Simulation summary

monoclinic In<sub>8</sub>SnPb [C2/m]
functional: rev-vdW-DF2
density of states within about 0.4 eV of the Fermi energy: 0.469 states/eV per atom

trigonal Cd<sub>5</sub>MgS<sub>4</sub>Te<sub>2</sub> [P3m1]
functional: r2SCAN
volume: 28.0 Å³/atom

3R beta-CuCNS [R3m]
functional: PET-OMAD-S (machine-learned potential)
G<sub>H</sub>: 17.29 GPa
polycrystalline Young's modulus (Hill): 46.82 GPa
single-crystal elastic constant C11: 59.65 GPa
single-crystal elastic constant C12: 31.27 GPa
single-crystal elastic constant C13: 37.96 GPa
single-crystal elastic constant C33: 224.3 GPa

cubic HfTaV<sub>4</sub> [F-43m]
functional: PBEsol
lowest q = 0 optical phonon frequency ν<sub>opt</sub> (minus sign if imaginary): 140.1 cm⁻¹

monoclinic Ca<sub>2</sub>Pd<sub>2</sub>Zn [C2/m]
functional: LDA
density of states within about 0.4 eV of the Fermi energy: 0.405 states/eV per atom

zinc-blende GaAs [F-43m], +4.5% uniaxial strain along [001], other dimensions held
functional: r2SCAN
strain energy: 15.83 meV atom⁻¹
σ (uniaxial, tension positive): 4.989 GPa

SrCaBi4O8 [Cm]
functional: HISS
calculated minimum vertical band gap: 4.382 eV

hexagonal ZrAuAl [P6<sub>3</sub>mc]
functional: HSE06
density of states within about 0.2 eV of the Fermi energy: 0.203 states/eV per atom